First-principles data

1. Au9VNb2 (P-3m1): HSEsol (remark: doubtful: the cell and its end members may not have kept one structure) formation energy referenced to the Pm-3m phases of VAu3 and NbAu3 -63.63 meV/atom